Computed values

| formula | space group | system | theory | avg. NN distance rNN [angstrom] | geometric slab thickness excluding atomic radii [angstrom] | shortest interatomic distance [angstrom] |
|---|---|---|---|---|---|---|
| trigonal Ti3VAl2N2 | P3m1 | (11-20) slab, 4.4 Å film | r²SCAN | 2.136 | 2.917 | 1.914 |
| monoclinic MnZrS3 | P2_1/m | (100) slab, 13.9 Å film | PBEsol | 2.434 | 13.76 | 2.387 |
| hexagonal La2Ni3Ge | P-6m2 | (11-20) slab, 8.2 Å film | r²SCAN | 2.526 | 6.496 | 2.262 |
| rhombohedral Ag2Al3 | R-3m | (10-11) slab, 5.1 Å film | r²SCAN | 2.590 | 4.569 | 2.579 |